DFT results

ZrO2 (polar orthorhombic Pca2₁) doped with Al on 6.25% of the cation sublattice and charge-balanced by vacancies on 1.56% of O sites, (111) film with ε_xx = ε_yy = -1% in the film plane, one quasirandom Zr30Al2O63 supercell, monodomain, index 1 for the long axis, index 3 for the polarization direction relative to fluorite by DFT (LDA) (remark: not checked against measurements) -> piezoelectric modulus e31 0.44 C/m2, piezoelectric modulus e32 -3.40 C/m2, piezoelectric modulus e15 0.36 C/m2, piezoelectric modulus e24 1.12 C/m2
polar orthorhombic (Pca21) Hf0.5Zr0.5O2, (001) film with ε_xx = ε_yy = -3% in the film plane, one quasirandom Hf16Zr16O64 supercell, monodomain, index 1 for the long axis, index 3 for the polarization direction relative to fluorite by r2SCAN+rVV10 (remark: not checked against measurements) -> piezoelectric modulus e31 -0.67 C/m2, piezoelectric modulus e32 -1.86 C/m2, piezoelectric modulus e15 0.01 C/m2, piezoelectric modulus e24 0.87 C/m2
ZrO2 (polar orthorhombic Pca2₁) doped with Y on 6.25% of the cation sublattice and charge-balanced by vacancies on 1.56% of O sites, (001) film with ε_xx = ε_yy = -2% in the film plane, one quasirandom Zr30Y2O63 supercell, monodomain, index 1 for the long axis, index 3 for the polarization direction relative to fluorite by r2SCAN+rVV10 (remark: not checked against measurements) -> piezoelectric modulus e31 -0.44 C/m2, piezoelectric modulus e32 -1.97 C/m2, piezoelectric modulus e15 0.02 C/m2, piezoelectric modulus e24 0.83 C/m2
Hf0.5Zr0.5O2 (polar orthorhombic Pca2₁) doped with Dy on 18.8% of the cation sublattice and charge-balanced by vacancies on 4.69% of O sites, no applied stress, random alloy modelled by one Hf13Zr13Dy6O61 SQS, single-domain, axis convention: 1 the longest axis, 3 parallel to P on the fluorite-referenced branch by hybrid DFT (HSE06) (remark: not checked against measurements; the polar phase is strongly distorted; a more distorted form of the stress-free polar phase is lower) -> piezoelectric modulus e31 -0.02 C/m2, piezoelectric modulus e32 -0.40 C/m2, piezoelectric modulus e15 0.02 C/m2, piezoelectric modulus e24 0.51 C/m2
ZrO2 (polar orthorhombic Pca2₁) doped with Ba on 3.12% of the cation sublattice and charge-balanced by vacancies on 1.56% of O sites, (001) film with ε_xx = ε_yy = -2% in the film plane, one quasirandom Zr31BaO63 supercell, monodomain, index 1 for the long axis, index 3 for the polarization direction relative to fluorite by DFT (PBEsol) (remark: not checked against measurements) -> piezoelectric modulus e31 -0.79 C/m2, piezoelectric modulus e32 -2.01 C/m2, piezoelectric modulus e15 -0.06 C/m2, piezoelectric modulus e24 0.80 C/m2
Pca21-phase ZrO2 doped with 12.5% La and 6.25% Ti (cation-site basis) and containing 3.12% compensating O vacancies (O-site basis), no applied stress, random alloy modelled by one Zr26La4Ti2O62 SQS, single-domain, axis convention: 1 the longest axis, 3 parallel to P on the fluorite-referenced branch by DFT (r2SCAN) (remark: not checked against measurements; the polar phase is strongly distorted) -> piezoelectric modulus e31 1.00 C/m2, piezoelectric modulus e32 -0.69 C/m2, piezoelectric modulus e15 0.40 C/m2, piezoelectric modulus e24 1.66 C/m2
Ga,Ta-codoped polar orthorhombic Hf0.5Zr0.5O2 (Pca2₁) with 12.5% Ga and 12.5% Ta on the cation sites, no applied stress, random alloy modelled by one Hf12Zr12Ga4Ta4O64 SQS, single-domain, axis convention: 1 the longest axis, 3 parallel to P on the fluorite-referenced branch by hybrid DFT (HSE06) (remark: not checked against measurements; the polar phase is strongly distorted) -> piezoelectric modulus e31 -4.15 C/m2, piezoelectric modulus e32 -3.56 C/m2, piezoelectric modulus e15 -0.68 C/m2, piezoelectric modulus e24 0.38 C/m2
Al,V-codoped polar orthorhombic ZrO2 (Pca2₁) with 9.38% Al and 9.38% V on the cation sites, no applied stress, random alloy modelled by one Zr26Al3V3O64 SQS, single-domain, axis convention: 1 the longest axis, 3 parallel to P on the fluorite-referenced branch by DFT (PBEsol) (remark: not checked against measurements) -> piezoelectric modulus e31 -1.46 C/m2, piezoelectric modulus e32 -1.26 C/m2, piezoelectric modulus e15 -0.15 C/m2, piezoelectric modulus e24 0.78 C/m2
Pca21-phase Hf0.5Zr0.5O2 doped with 12.5% Al and 6.25% Si (cation-site basis) and containing 3.12% compensating O vacancies (O-site basis), no applied stress, random alloy modelled by one Hf13Zr13Al4Si2O62 SQS, single-domain, axis convention: 1 the longest axis, 3 parallel to P on the fluorite-referenced branch by DFT (LDA) (remark: not checked against measurements) -> piezoelectric modulus e31 -0.59 C/m2, piezoelectric modulus e32 -1.08 C/m2, piezoelectric modulus e15 0.13 C/m2, piezoelectric modulus e24 1.21 C/m2
wurtzite AlN with B on 16.7% of the cation sites, (0001) film at -3% biaxial strain, one quasi-random Al40B8N48 cell, single domain by DFT (LDA) (remark: not checked against measurements; linear only in small strains) -> piezoelectric modulus e31 -0.78 C/m2, piezoelectric modulus e15 -0.54 C/m2, effective thin-film piezoelectric coefficient e31,f -0.86 C/m2
w-GaN:La with La at 33.3% of cation sites, (0001) film, -2% biaxial strain, one Ga32La16N48 SQS, single-domain by DFT (PBEsol) (remark: not checked against measurements) -> piezoelectric modulus e31 -1.05 C/m2, piezoelectric modulus e15 -0.75 C/m2, effective thin-film piezoelectric coefficient e31,f -1.17 C/m2
Ga,Ta-codoped polar orthorhombic HfO2 (Pca2₁) with 12.5% Ga and 12.5% Ta on the cation sites, no applied stress, random alloy modelled by one Hf24Ga4Ta4O64 SQS, single-domain, axis convention: 1 the longest axis, 3 parallel to P on the fluorite-referenced branch by DFT (PBEsol) (remark: not checked against measurements) -> piezoelectric modulus e31 -3.13 C/m2, piezoelectric modulus e32 -1.90 C/m2, piezoelectric modulus e15 -0.53 C/m2, piezoelectric modulus e24 0.79 C/m2
polar orthorhombic (Pca21) ZrO2 with Ba on 6.25% of the cation sites and W on 6.25% of the cation sites, stress-free, one quasi-random Zr28Ba2W2O64 cell, single domain, axis 1 the long one and 3 along the polarization as counted from fluorite by DFT (LDA) (remark: not checked against measurements) -> piezoelectric modulus e31 -1.80 C/m2, piezoelectric modulus e32 -1.44 C/m2, piezoelectric modulus e15 -0.18 C/m2, piezoelectric modulus e24 1.03 C/m2
Pca21-phase ZrO2 doped with 6.25% Y and 6.25% Ga (cation-site basis) and containing 3.12% compensating O vacancies (O-site basis), no applied stress, random alloy modelled by one Zr28Y2Ga2O62 SQS, single-domain, axis convention: 1 the longest axis, 3 parallel to P on the fluorite-referenced branch by r2SCAN+rVV10 (remark: not checked against measurements) -> piezoelectric modulus e31 1.33 C/m2, piezoelectric modulus e32 -1.76 C/m2, piezoelectric modulus e15 0.01 C/m2, piezoelectric modulus e24 0.93 C/m2
Ga,Nb-codoped polar orthorhombic HfO2 (Pca2₁) with 12.5% Ga and 12.5% Nb on the cation sites, no applied stress, random alloy modelled by one Hf24Ga4Nb4O64 SQS, single-domain, axis convention: 1 the longest axis, 3 parallel to P on the fluorite-referenced branch by DFT (PBEsol) (remark: not checked against measurements) -> piezoelectric modulus e31 -3.28 C/m2, piezoelectric modulus e32 -2.05 C/m2, piezoelectric modulus e15 -0.58 C/m2, piezoelectric modulus e24 0.85 C/m2
polar orthorhombic (Pca21) Hf0.5Zr0.5O2 with Gd on 6.25% of the cation sites and compensating vacancies on 1.56% of the O sites, (001) film at -3% biaxial strain, one quasi-random Hf15Zr15Gd2O63 cell, single domain, axis 1 the long one and 3 along the polarization as counted from fluorite by r2SCAN+rVV10 (remark: not checked against measurements) -> piezoelectric modulus e31 -0.53 C/m2, piezoelectric modulus e32 -2.10 C/m2, piezoelectric modulus e15 0.08 C/m2, piezoelectric modulus e24 0.85 C/m2
polar orthorhombic (Pca21) Hf0.5Zr0.5O2 with La on 6.25% of the cation sites and P on 6.25% of the cation sites, stress-free, one quasi-random Hf14Zr14La2P2O64 cell, single domain, axis 1 the long one and 3 along the polarization as counted from fluorite by DFT (LDA) (remark: not checked against measurements; the polar phase is strongly distorted; a more distorted form of the stress-free polar phase is lower) -> piezoelectric modulus e31 0.50 C/m2, piezoelectric modulus e32 -4.21 C/m2, piezoelectric modulus e15 0.32 C/m2, piezoelectric modulus e24 0.53 C/m2
polar orthorhombic (Pca21) HfO2 with Mo on 12.5% of the cation sites and compensating vacancies on 6.25% of the cation sites, stress-free, one quasi-random Hf26Mo4O64 cell, single domain, axis 1 the long one and 3 along the polarization as counted from fluorite by DFT (PBEsol) (remark: not checked against measurements) -> piezoelectric modulus e31 -2.95 C/m2, piezoelectric modulus e32 -2.41 C/m2, piezoelectric modulus e15 -0.64 C/m2, piezoelectric modulus e24 0.57 C/m2
Hf0.5Zr0.5O2 (polar orthorhombic Pca2₁) doped with Dy on 12.5% of the cation sublattice and charge-balanced by vacancies on 3.12% of O sites, no applied stress, random alloy modelled by one Hf14Zr14Dy4O62 SQS, single-domain, axis convention: 1 the longest axis, 3 parallel to P on the fluorite-referenced branch by hybrid DFT (HSE06) (remark: not checked against measurements) -> piezoelectric modulus e31 -0.27 C/m2, piezoelectric modulus e32 -1.02 C/m2, piezoelectric modulus e15 0.15 C/m2, piezoelectric modulus e24 0.65 C/m2
Hf0.5Zr0.5O2 in the polar orthorhombic (Pca2₁) phase with anion-site N (6.25%) and compensating vacancies on 3.12% of the O sites, no applied stress, random alloy modelled by one Hf16Zr16O58N4 SQS, single-domain, axis convention: 1 the longest axis, 3 parallel to P on the fluorite-referenced branch by hybrid DFT (HSE06) (remark: not checked against measurements) -> piezoelectric modulus e31 -0.46 C/m2, piezoelectric modulus e32 -0.98 C/m2, piezoelectric modulus e15 -0.08 C/m2, piezoelectric modulus e24 0.87 C/m2
ZrO2 (polar orthorhombic Pca2₁) doped with In on 6.25% of the cation sublattice and charge-balanced by vacancies on 1.56% of O sites, (001) film with ε_xx = ε_yy = -2% in the film plane, one quasirandom Zr30In2O63 supercell, monodomain, index 1 for the long axis, index 3 for the polarization direction relative to fluorite by r2SCAN+rVV10 (remark: not checked against measurements) -> piezoelectric modulus e31 -0.68 C/m2, piezoelectric modulus e32 -1.72 C/m2, piezoelectric modulus e15 0.03 C/m2, piezoelectric modulus e24 0.82 C/m2
polar orthorhombic (Pca21) Hf0.5Zr0.5O2 with La on 6.25% of the cation sites and compensating vacancies on 1.56% of the O sites, (001) film at -2% biaxial strain, one quasi-random Hf15Zr15La2O63 cell, single domain, axis 1 the long one and 3 along the polarization as counted from fluorite by DFT (LDA) (remark: not checked against measurements) -> piezoelectric modulus e31 -0.68 C/m2, piezoelectric modulus e32 -1.82 C/m2, piezoelectric modulus e15 0.02 C/m2, piezoelectric modulus e24 0.85 C/m2
polar orthorhombic (Pca21) HfO2 with Sr on 3.12% of the cation sites and compensating vacancies on 1.56% of the O sites, (111) film at +3% biaxial strain, one quasi-random Hf31SrO63 cell, single domain, axis 1 the long one and 3 along the polarization as counted from fluorite by DFT (r2SCAN) (remark: not checked against measurements) -> piezoelectric modulus e31 -5.84 C/m2, piezoelectric modulus e32 -3.08 C/m2, piezoelectric modulus e15 -0.89 C/m2, piezoelectric modulus e24 0.28 C/m2
Pca21-phase Hf0.5Zr0.5O2 doped with 12.5% Y and 6.25% Ge (cation-site basis) and containing 3.12% compensating O vacancies (O-site basis), no applied stress, random alloy modelled by one Hf13Zr13Y4Ge2O62 SQS, single-domain, axis convention: 1 the longest axis, 3 parallel to P on the fluorite-referenced branch by DFT (r2SCAN) (remark: not checked against measurements) -> piezoelectric modulus e31 -1.04 C/m2, piezoelectric modulus e32 -1.00 C/m2, piezoelectric modulus e15 0.01 C/m2, piezoelectric modulus e24 0.69 C/m2
wurtzite AlN with Sc on 41.7% of the cation sites, stress-free, one quasi-random Al28Sc20N48 cell, single domain by DFT (PBEsol) -> piezoelectric modulus e31 -0.83 C/m2, piezoelectric modulus e15 -0.20 C/m2, effective thin-film piezoelectric coefficient e31,f -3.90 C/m2
Mg/Ta co-substituted wurtzite AlN with cation-site fractions of 33.3% Mg and 16.7% Ta, zero stress, single Al24Mg16Ta8N48 SQS, monodomain state by r2SCAN+rVV10 (remark: not checked against measurements) -> piezoelectric modulus e31 -0.59 C/m2, piezoelectric modulus e15 -0.19 C/m2, effective thin-film piezoelectric coefficient e31,f -3.04 C/m2
HfO2 (polar orthorhombic Pca2₁) doped with Y on 6.25% of the cation sublattice and charge-balanced by vacancies on 1.56% of O sites, (111) film with ε_xx = ε_yy = +3% in the film plane, one quasirandom Hf30Y2O63 supercell, monodomain, index 1 for the long axis, index 3 for the polarization direction relative to fluorite by DFT (PBEsol) (remark: not checked against measurements) -> piezoelectric modulus e31 -3.92 C/m2, piezoelectric modulus e32 -2.54 C/m2, piezoelectric modulus e15 -0.61 C/m2, piezoelectric modulus e24 0.70 C/m2
Hf0.5Zr0.5O2 (polar orthorhombic Pca2₁) doped with Sr on 3.12% of the cation sublattice and charge-balanced by vacancies on 1.56% of O sites, (111) film with ε_xx = ε_yy = +3% in the film plane, one quasirandom Zr16Hf15SrO63 supercell, monodomain, index 1 for the long axis, index 3 for the polarization direction relative to fluorite by r2SCAN+rVV10 (remark: not checked against measurements) -> piezoelectric modulus e31 -2.67 C/m2, piezoelectric modulus e32 -2.33 C/m2, piezoelectric modulus e15 -0.43 C/m2, piezoelectric modulus e24 0.75 C/m2
polar orthorhombic (Pca21) ZrO2 with Gd on 6.25% of the cation sites, Si on 3.12% of the cation sites and compensating vacancies on 1.56% of the O sites, stress-free, one quasi-random Zr29Gd2SiO63 cell, single domain, axis 1 the long one and 3 along the polarization as counted from fluorite by DFT (r2SCAN) (remark: not checked against measurements) -> piezoelectric modulus e31 -0.66 C/m2, piezoelectric modulus e32 -1.10 C/m2, piezoelectric modulus e15 0.07 C/m2, piezoelectric modulus e24 0.87 C/m2
Ca/Si co-substituted wurtzite AlN with cation-site fractions of 16.7% Ca and 16.7% Si, zero stress, single Al32Ca8Si8N48 SQS, monodomain state by DFT (r2SCAN) (remark: not checked against measurements) -> piezoelectric modulus e31 -0.58 C/m2, piezoelectric modulus e15 -0.34 C/m2, effective thin-film piezoelectric coefficient e31,f -0.87 C/m2
wurtzite GaN with Hf on 18.8% of the cation sites and compensating vacancies on 6.25% of the cation sites, stress-free, one quasi-random Ga36Hf9N48 cell, single domain by hybrid DFT (HSE06) (remark: not checked against measurements) -> piezoelectric modulus e31 -0.39 C/m2, piezoelectric modulus e15 -0.26 C/m2, effective thin-film piezoelectric coefficient e31,f -0.87 C/m2
ZrO2 (polar orthorhombic Pca2₁) doped with Ca on 3.12% of the cation sublattice and charge-balanced by vacancies on 1.56% of O sites, (001) film with ε_xx = ε_yy = -2% in the film plane, one quasirandom Zr31CaO63 supercell, monodomain, index 1 for the long axis, index 3 for the polarization direction relative to fluorite by DFT (r2SCAN) (remark: not checked against measurements) -> piezoelectric modulus e31 -0.63 C/m2, piezoelectric modulus e32 -1.91 C/m2, piezoelectric modulus e15 -0.04 C/m2, piezoelectric modulus e24 0.81 C/m2